DFT results

DD-PBE0 on HSE06 geometries gives a pair made of Mg incorporated on the Al sublattice and an interstitial H atom in wurtzite AlN (charge -1, spin 1/2, about Cs symmetry, nucleus: Al with 4 N at 1.87 to 1.90 Å, 4.0 Å from the atom with the most spin) (remark: this charge is never the stable one) a ²⁷Al quadrupolar coupling constant of 1.96 MHz and a Voronoi atomic spin population ρ of 0.010 electrons.
PBEsol on HSE06 geometries predicts that Y on Al's site next to a vacancy of Al in alpha-Al2O3 in R-3c (charge 0, spin 1/2, about C1 symmetry, nucleus: Al with 6 O at 1.86 to 1.97 Å, part of the defect, 3.64 Å from the atom with the most spin) (remark: a lower, rearranged state exists) has a ²⁷Al quadrupolar coupling constant of 4.98 MHz and a Voronoi atomic spin population ρ of 0.000 electrons.